Mn3Fe9CoNi2 in Cm was studied in PBEsol (remark: doubtful), where its mass per unit volume equals 9.180 g/cm^3, its average nearest-neighbour interatomic distance equals 2.399 Å, its a-axis lattice constant equals 4.200 Å, its b equals 7.274 Å, its cell length c equals 10.09 Å and its conventional unit cell angle β equals 97.98 °. Zn3TeSe2 in I2_12_12_1 was studied in r2SCAN, where its mass per unit volume equals 5.976 g/cm^3, its average nearest-neighbour interatomic distance equals 2.532 Å, its a-axis lattice constant equals 4.113 Å, its b equals 7.003 Å, its cell length c equals 18.59 Å and its average distance between Te and its 4 nearest neighbours equals 2.651 Å. Within PBEsol, Cu4Au4In in Cm is found to have a mass per unit volume of 14.21 g/cm^3, an average nearest-neighbour interatomic distance of 2.627 Å, an a-axis lattice constant of 9.564 Å, a b of 8.519 Å, a cell length c of 3.569 Å and a conventional unit cell angle β of 111.6 °. Within r2SCAN, Ti3NbMo5 in Imm2 is found to have a mass per unit volume of 8.192 g/cm^3, an average nearest-neighbour interatomic distance of 2.697 Å, an a-axis lattice constant of 3.172 Å, a b of 9.603 Å, a cell length c of 9.532 Å and an average distance between Nb and its 14 nearest neighbours of 2.969 Å. Zr2TaNbNi4Ge8 in I4mm was studied in r2SCAN, where its mass per unit volume equals 8.552 g/cm^3, its average nearest-neighbour interatomic distance equals 2.530 Å, its a-axis lattice constant equals 5.260 Å, its cell length c equals 17.86 Å, its average distance between Nb and its 12 nearest neighbours equals 2.823 Å and its average distance between Ta and its 12 nearest neighbours equals 2.818 Å. Within HSE06, CuAg3TiTe4 in I222 is found to have a mass per unit volume of 6.162 g/cm^3, an average nearest-neighbour interatomic distance of 2.649 Å, an a-axis lattice constant of 6.152 Å, a b of 6.442 Å, a cell length c of 12.86 Å and an average distance between Cu and its 4 nearest neighbours of 2.580 Å. Within r2SCAN, Co4BC in Fdd2 is found to have a mass per unit volume of 7.919 g/cm^3, an average nearest-neighbour interatomic distance of 1.884 Å, an a-axis lattice constant of 8.228 Å, a b of 8.970 Å, a cell length c of 5.877 Å and an average distance between C and its 6 nearest neighbours of 1.893 Å. TeP2O6ClF in P3 was studied in HSE06+D3, where its mass per unit volume equals 3.000 g/cm^3, its average nearest-neighbour interatomic distance equals 1.616 Å, its a-axis lattice constant equals 5.183 Å, its mean nearest-neighbor distance dNN(F) equals 1.539 Å and its mean nearest-neighbor distance dNN(Cl) equals 1.975 Å. Mo3WS6 in Pm was studied in r2SCAN, where its mass per unit volume equals 6.597 g/cm^3, its average nearest-neighbour interatomic distance equals 2.387 Å, its a-axis lattice constant equals 6.157 Å, its b equals 3.219 Å, its cell length c equals 8.645 Å and its conventional unit cell angle β equals 102.7 °. Cd2SnGeP3As in P1 was studied in r2SCAN, where its mass per unit volume equals 4.918 g/cm^3, its average nearest-neighbour interatomic distance equals 2.432 Å, its a-axis lattice constant equals 5.881 Å, its b equals 5.914 Å, its cell length c equals 7.022 Å and its average distance between Ge and its 4 nearest neighbours equals 2.366 Å. W4Sn2Te7SSe4 in P1 was studied in rev-vdW-DF2, where its mass per unit volume equals 7.930 g/cm^3, its average nearest-neighbour interatomic distance equals 2.631 Å, its a-axis lattice constant equals 6.940 Å, its b equals 7.847 Å, its cell length c equals 10.08 Å and its average distance between S and its 3 nearest neighbours equals 2.606 Å. Within HSE06, CdZn3SeS2Te in Imm2 is found to have a mass per unit volume of 4.962 g/cm^3, an average nearest-neighbour interatomic distance of 2.450 Å, an a-axis lattice constant of 8.162 Å, a b of 8.223 Å, a cell length c of 11.55 Å and an average distance between Se and its 4 nearest neighbours of 2.528 Å. Within PBEsol, Ti2Cr2Al7Ga5 in I-42m is found to have a mass per unit volume of 5.179 g/cm^3, an average nearest-neighbour interatomic distance of 2.660 Å, an a-axis lattice constant of 5.325 Å, a cell length c of 16.67 Å, an average distance between Al and its 12 nearest neighbours of 2.755 Å and an average distance between Ga and its 12 nearest neighbours of 2.767 Å. Rb4AlIn5 in I4mm was studied in HSE06, where its mass per unit volume equals 4.146 g/cm^3, its average nearest-neighbour interatomic distance equals 3.217 Å, its a-axis lattice constant equals 6.895 Å, its cell length c equals 15.89 Å, its average distance between In and its 4 nearest neighbours equals 2.933 Å and its average distance between Al and its 4 nearest neighbours equals 2.972 Å. Within r2SCAN, KAgF3 (potassium silver trifluoride) in Pm-3m is found to have a mass per unit volume of 4.218 g/cm^3, an average nearest-neighbour interatomic distance of 2.336 Å, an a-axis lattice constant of 4.314 Å and an average distance between K and its 12 nearest neighbours of 3.051 Å. Li4Bi4Se3S in Cm was studied in r2SCAN, where its mass per unit volume equals 5.860 g/cm^3, its average nearest-neighbour interatomic distance equals 2.564 Å, its a-axis lattice constant equals 9.396 Å, its b equals 9.153 Å, its cell length c equals 8.803 Å and its conventional unit cell angle β equals 122.0 °. SmLu3S8 in P1 was studied in PBEsol, where its mass per unit volume equals 6.850 g/cm^3, its average nearest-neighbour interatomic distance equals 2.521 Å, its a-axis lattice constant equals 3.793 Å, its b equals 7.612 Å, its cell length c equals 7.823 Å and its average distance between Lu and its 9 nearest neighbours equals 2.814 Å. Within r2SCAN, FePd2Pt2 in Cm is found to have a mass per unit volume of 14.91 g/cm^3, an average nearest-neighbour interatomic distance of 2.719 Å, an a-axis lattice constant of 8.669 Å, a b of 3.898 Å, a cell length c of 6.132 Å and a conventional unit cell angle β of 134.9 °. Within r2SCAN, Fe3Mo3Co in I4mm is found to have a mass per unit volume of 9.189 g/cm^3, an average nearest-neighbour interatomic distance of 2.566 Å, an average distance between Fe and its 8 nearest neighbours of 2.563 Å and an average distance between Mo and its 8 nearest neighbours of 2.598 Å. Within r²SCAN+D3(BJ), Ni2CuS6 in C2/m is found to have a mass per unit volume of 4.314 g/cm^3, an average nearest-neighbour interatomic distance of 2.140 Å, an a-axis lattice constant of 8.926 Å, a b of 3.574 Å, a cell length c of 9.383 Å and a conventional unit cell angle β of 106.2 °. Within PBEsol, Ir2PtAl2Co in I4/mmm is found to have a mass per unit volume of 14.33 g/cm^3, an average nearest-neighbour interatomic distance of 2.590 Å, an a-axis lattice constant of 4.025 Å, a cell length c of 19.81 Å, an average distance between Al and its 12 nearest neighbours of 2.680 Å and an average distance between Co and its 12 nearest neighbours of 2.694 Å. Ru2P3N in Pm was studied in r2SCAN, where its mass per unit volume equals 6.499 g/cm^3, its average nearest-neighbour interatomic distance equals 2.031 Å, its a-axis lattice constant equals 4.798 Å, its b equals 2.867 Å, its cell length c equals 5.741 Å and its conventional unit cell angle β equals 91.23 °. Ta3TiMo2Pt2 in I4mm was studied in r2SCAN, where its mass per unit volume equals 14.83 g/cm^3, its average nearest-neighbour interatomic distance equals 2.758 Å, its a-axis lattice constant equals 4.602 Å, its cell length c equals 12.40 Å, its average distance between Ti and its 14 nearest neighbours equals 2.954 Å and its average distance between Ta and its 14 nearest neighbours equals 2.959 Å. Cd4ZnSTe2Se2 in C2 was studied in r2SCAN, where its mass per unit volume equals 5.453 g/cm^3, its average nearest-neighbour interatomic distance equals 2.617 Å, its a-axis lattice constant equals 6.158 Å, its b equals 30.82 Å, its cell length c equals 6.163 Å and its conventional unit cell angle β equals 90.33 °. Within r2SCAN, ZrTaW4 in P63mc is found to have a mass per unit volume of 15.56 g/cm^3, an average nearest-neighbour interatomic distance of 2.788 Å, an a-axis lattice constant of 5.345 Å, a cell length c of 8.692 Å, an average distance between Ta and its 16 nearest neighbours of 3.162 Å and an average distance between Zr and its 16 nearest neighbours of 3.162 Å. Within PBEsol, RbNa2As in Pmmn is found to have a mass per unit volume of 2.748 g/cm^3, an average nearest-neighbour interatomic distance of 3.158 Å, an a-axis lattice constant of 5.064 Å, a b of 6.728 Å, a cell length c of 7.320 Å and an average distance between As and its 6 nearest neighbours of 3.020 Å. Sc4Hf4CoIr3Cu4 in P-43m was studied in PBEsol, where its mass per unit volume equals 11.35 g/cm^3, its average nearest-neighbour interatomic distance equals 2.752 Å, its a-axis lattice constant equals 6.391 Å, its average distance between Ir and its 8 nearest neighbours equals 2.777 Å and its average distance between Co and its 8 nearest neighbours equals 2.737 Å. Cu2HgGeTe2S2 in Pmn2_1 was studied in r2SCAN, where its mass per unit volume equals 6.162 g/cm^3, its average nearest-neighbour interatomic distance equals 2.414 Å, its a-axis lattice constant equals 8.251 Å, its b equals 6.976 Å, its cell length c equals 6.739 Å and its average distance between S and its 4 nearest neighbours equals 2.402 Å. Within HSE06, Cs2PtIClBr2 in Pm is found to have a mass per unit volume of 4.215 g/cm^3, an average nearest-neighbour interatomic distance of 2.770 Å, an a-axis lattice constant of 7.885 Å, a b of 4.982 Å, a cell length c of 7.891 Å and a conventional unit cell angle β of 95.72 °. Ti4CdCu in Cmmm was studied in r2SCAN, where its mass per unit volume equals 6.080 g/cm^3, its average nearest-neighbour interatomic distance equals 2.839 Å, its average distance between Cu and its 12 nearest neighbours equals 2.887 Å and its average distance between Cd and its 12 nearest neighbours equals 2.887 Å. ZnWO4 (zinc tungsten oxide) in I4_1/a was studied in HSE06, where its mass per unit volume equals 7.506 g/cm^3, its average nearest-neighbour interatomic distance equals 1.838 Å, its a-axis lattice constant equals 4.820 Å, its cell length c equals 11.93 Å and its average distance between Zn and its 8 nearest neighbours equals 2.348 Å. Experimentally, ZnWO4 (P2/c) has a density of 7.8 g/cm³ (experimental density). Within r²SCAN+D3(BJ), Ni5AsTeSe in Cmcm is found to have a mass per unit volume of 7.890 g/cm^3, an average nearest-neighbour interatomic distance of 2.373 Å, an a-axis lattice constant of 5.153 Å, a b of 18.07 Å, a cell length c of 5.199 Å and an average distance between Se and its 4 nearest neighbours of 2.316 Å.